GLLB-SC run on Mg2Cd3TeS4 (I-4m2) finished: calculated GLLB-SC direct–fundamental gap difference = 0.14 eV
GLLB-SC run on Mg2SnGeP4 (I-4) finished: calculated GLLB-SC direct–fundamental gap difference = 0.08 eV